DFT results

| crystal | space group | system | functional | remark | result |
|---|---|---|---|---|---|
| GaPHCl | P-3m1 | - | r2SCAN+rVV10 | - | magnetic moment per atom 0.00 μB per atom |
| CrRuRh₂InAs₁₂ | P-1 | - | DFT (r2SCAN) | - | density 7.19 g/cc; ΔE vs. competing phases 57 meV atom⁻¹; atomisation energy per atom 3.73 eV/atom; electronic DOS g(EF) 0.05 per eV per atom |
| Zn₆Ni₂₃FeO₃₀ | Cm | - | r2SCAN+U, without spin-orbit coupling, averaged at 300 K, over all directions | or more | mean hole effective mass mh* 50.00 m0 |
| Li₂MgPd₂ | P-3m1 | - | DFT (r2SCAN) | - | mean atomic volume 17.6 Å3/atom |
| Sr2Pt | Fm-3m | (331) surface | r2SCAN+rVV10 | - | surface energy per unit area 0.67 J/m² |
| Li₂MgNi₃O₈ | P6₃mc | (10-10) surface plane | DFT (r2SCAN) | - | energy of adsorption Ead of H bound to an anion -2.29 eV |
| Cs₂NaYH₆ | Fm-3m | - | DFT (r2SCAN) | - | mean atomic volume 19.8 Å3/atom |
| AgCu2PSe4 | I-42m | - | DFT (r2SCAN) | - | density 5.55 g/cc; ΔE vs. competing phases 0 meV atom⁻¹; atomisation energy per atom 3.21 eV/atom |
| ZrOSe | P4/nmm | - | r2SCAN+rVV10 | - | mean atomic volume 14.9 Å3/atom |
| Zn₂InTaO₆ | R3 | - | hybrid DFT (HSE06) | - | ΔHf -2.03 eV/atom |
| ZnInAlSnN₄ | Pc | - | DFT (r2SCAN) | - | mean atomic volume 13.1 Å3/atom |
| Cu3VO4 | I-42m | - | r2SCAN+U | - | density 5.52 g/cc; ΔE vs. competing phases 63 meV atom⁻¹ |